Computed values

Compound; Case; Theory; Remark; ΔE_pass vs. gas-phase N₂ and O₂ molecules, negative if exothermic, EF at the mid-gap of a-La₂O₃ [eV]
O vacancy next to 2 substitutional N on 2 neighboring O sites, near the interface of amorphous La₂O₃ on amorphous SiO₂; 0.5 angstroms inside the La₂O₃ (amorphous) from interface 1; DFT-r2SCAN; "one site in one model; not checked against measurements"; 6.18